With r2SCAN with HSE06 band edges, we obtain for K$_{Ba}$ in hexagonal BABF [P$\bar{6}$2c, #190] (at the defect's most favorable μ limit) (remark: further charges may be stable) a formation energy with the Fermi level at midgap of -0.47 eV.
Calculations on Sb$_{Sn}$ in triclinic Sn$_2$CaF$_6$ [P$\bar{1}$, #2] (2i, frac. coords. 0.49 0.24 0.13, growth conditions minimizing the defect's E$_{form}$) with r2SCAN+rVV10 with HSE06 band edges (remark: further charges may be stable) yield a formation energy with the Fermi level at midgap of 0.53 eV.
Calculations on Ce$_{La}$ in cubic lanthanum zirconate [Fd$\bar{3}$m, #227] (at the defect's most favorable μ limit) with r2SCAN with HSE06 band edges yield a formation energy with the Fermi level at midgap of 0.00 eV.
Calculations on N$_{O}$ in monoclinic BaSiP$_2$O$_8$ [C2/m, #12] (Wyckoff position 8j (0.02, 0.25, 0.33), chemical potential limit giving the lowest defect formation energy) with r2SCAN with HSE06 band edges (remark: further charges may be stable) yield a formation energy with the Fermi level at midgap of 1.67 eV.
With r2SCAN+rVV10 with HSE06 band edges, we obtain for P$_{S}$ in monoclinic antimony trisulfide [C2/m, #12] (4i, frac. coords. 0.15 0 0.17, growth conditions minimizing the defect's E$_{form}$) a formation energy with the Fermi level at midgap of 0.73 eV.
With r2SCAN with HSE06 band edges, we obtain for Al on Mg's site in Mg6CdZnO8 [P4/mmm] (site 1b at 0 0 0.5, in the growth that favours it most) a formation energy with the Fermi level at midgap of 1.26 eV.
Calculations on S$_{i}$ in orthorhombic iridium(III) sulfide [Pbcn, #60] (at the defect's most favorable μ limit) with r2SCAN with HSE06 band edges yield a formation energy with the Fermi level at midgap of 5.75 eV.
Calculations on Sb$_{Ge}$ in monoclinic CdCu$_2$GeTeS$_3$ [Cm, #8] (at the defect's most favorable μ limit) with r2SCAN with HSE06 band edges yield a formation energy with the Fermi level at midgap of 1.37 eV.